1. amorphous oxide with a metal composition of In:Ga:Zn = 1:2:1, O atom (bonded to 1 In and 2 Ga at 1.85 to 2.11 Å), defect-free, melt-quenched sample 7: HSE06 on r²SCAN geometries (remark: such values missed their lab check; a learned potential made the glass) NQCC C_Q for ¹⁷O 5.00 MHz
2. amorphous oxide with a metal composition of In:Ga:Zn = 5:1:3, O atom (bonded to 4 In; 3.99 Å from the defect) at interstitial H (charge -1; as a hydroxyl; nearest metals Zn at 2.6 Å, Zn at 2.6 Å, In at 2.6 Å, In at 2.6 Å and Ga at 2.7 Å): LAK on r²SCAN geometries (remark: such values missed their lab check; a learned potential made the glass; metals trap two of the electrons, and in HSE06 such forms are almost never as stable as charge +1; includes a lasting rearrangement of the glass) NQCC C_Q for ¹⁷O 2.31 MHz
3. amorphous oxide with a metal composition of In:Ga:Zn = 10:1:1, O atom (bonded to 3 In and 1 Ga at 1.84 to 2.36 Å), defect-free, melt-quenched sample 7: HSE06 on r²SCAN geometries (remark: such values missed their lab check; a learned potential made the glass) NQCC C_Q for ¹⁷O -2.36 MHz
4. amorphous In-Ga-Zn oxide (In:Ga:Zn = 5:1:6), O atom (bonded to 2 In and 1 Zn; 3.55 Å from the defect) at interstitial H (charge -1; as a hydroxyl; nearest metals Zn at 2.5 Å, Zn at 2.6 Å, Ga at 2.6 Å, Zn at 2.7 Å and Zn at 3.0 Å): HSE06 on r²SCAN geometries (remark: such values missed their lab check; a learned potential made the glass; it may ionize in a larger cell; metals trap two of the electrons, and in HSE06 such forms are almost never as stable as charge +1; includes a lasting rearrangement of the glass) NQCC C_Q for ¹⁷O 5.05 MHz
5. amorphous In-Ga-Zn oxide (In:Ga:Zn = 1:4:1), O atom (bonded to 1 In, 2 Ga and 1 Zn at 1.93 to 2.27 Å), defect-free, quenched sample 4: HSE06 on r²SCAN geometries (remark: such values missed their lab check; a learned potential made the glass) NQCC C_Q for ¹⁷O 2.38 MHz
6. amorphous Ga-Zn oxide (Ga:Zn = 1:2), O atom (bonded to 4 Zn; 3.81 Å from the defect) at interstitial H (charge +1; as a hydroxyl; nearest metals Ga at 2.5 Å, Zn at 2.5 Å, Zn at 2.8 Å, Ga at 3.0 Å and Zn at 3.3 Å): HSE06 on r²SCAN geometries (remark: such values missed their lab check; a learned potential made the glass; includes a lasting rearrangement of the glass; the sign means little, as η is near 1) NQCC C_Q for ¹⁷O 2.07 MHz
7. amorphous Ga-Zn mixed oxide with a molar Ga-to-Zn ratio of 1:1, O atom (bonded to 2 Ga and 1 Zn at 1.83 to 1.96 Å), defect-free, melt-quenched sample 8: HSE06 on r²SCAN geometries (remark: such values missed their lab check; a learned potential made the glass; the sign means little, as η is near 1) NQCC C_Q for ¹⁷O 4.95 MHz
8. amorphous In-Ga mixed oxide with a molar In-to-Ga ratio of 1:2, O atom (bonded to 2 In and 2 Ga at 1.93 to 2.25 Å), defect-free, melt-quenched sample 6: DFT-r2SCAN (remark: such values missed their lab check; a learned potential made the glass) NQCC C_Q for ¹⁷O 3.07 MHz, asymmetry parameter of the nuclear quadrupole interaction 0.68
9. amorphous In-Zn mixed oxide with a molar In-to-Zn ratio of 2:1, O atom (bonded to 2 In and 2 Zn; 2.98 Å from the defect) at interstitial H (charge -1; as a hydroxyl; nearest metals Zn at 2.4 Å, In at 2.5 Å, Zn at 2.8 Å, Zn at 2.8 Å and Zn at 2.9 Å): HSE06 on r²SCAN geometries (remark: such values missed their lab check; a learned potential made the glass; it may ionize in a larger cell; metals trap two of the electrons, and in HSE06 such forms are almost never as stable as charge +1; includes a lasting rearrangement of the glass) NQCC C_Q for ¹⁷O 2.39 MHz
10. amorphous oxide with a metal composition of In:Ga:Zn = 2:3:1, O atom (bonded to 2 In and 1 Ga; 2.33 Å from the defect) at interstitial H (charge +1; as a hydroxyl; nearest metals Ga at 2.5 Å, In at 2.6 Å, In at 2.8 Å, In at 2.8 Å and In at 3.1 Å): LAK on r²SCAN geometries (remark: such values missed their lab check; a learned potential made the glass) NQCC C_Q for ¹⁷O 4.66 MHz
11. amorphous Ga-Zn mixed oxide with a molar Ga-to-Zn ratio of 2:1, O atom (bonded to 2 Ga and 1 Zn; 3.03 Å from the defect) at interstitial H (charge +1; as a hydroxyl; nearest metals Ga at 2.2 Å, Ga at 2.4 Å, Ga at 2.6 Å, Ga at 3.1 Å and Zn at 3.3 Å): DFT-r2SCAN (remark: such values missed their lab check; a learned potential made the glass) NQCC C_Q for ¹⁷O 4.90 MHz, asymmetry parameter of the nuclear quadrupole interaction 0.51
12. amorphous oxide with a metal composition of In:Ga:Zn = 2:1:3, O atom (neighbours Zn at 1.95 Å (which has 5 O), In at 2.08 Å (5 O), In at 2.10 Å (5 O); 2.4 Å from the defect) at interstitial H (charge -1; as H on metal; nearest metals In at 1.9 Å, In at 2.5 Å, In at 2.5 Å, Zn at 2.5 Å and Ga at 2.7 Å): HSE06 on r²SCAN geometries (remark: such values missed their lab check; a learned potential made the glass; usually not the lowest form at this charge) NQCC C_Q for ¹⁷O 3.03 MHz, asymmetry parameter of the nuclear quadrupole interaction 0.79